{"formula": "Ca₃WN₃", "sg": "P6₃/m, No. 176", "xc": "r²SCAN", "states at the Fermi level [per eV per atom]": 0.27}
{"formula": "YPtGe₂", "sg": "Immm, No. 71", "xc": "r²SCAN", "shear modulus [GPa]": 58.5, "Young's modulus [GPa]": 151, "Poisson ratio": 0.29, "density [g/cm³]": 9.23, "hydrostatic bulk modulus [GPa]": 123, "universal anisotropy index": 0.44}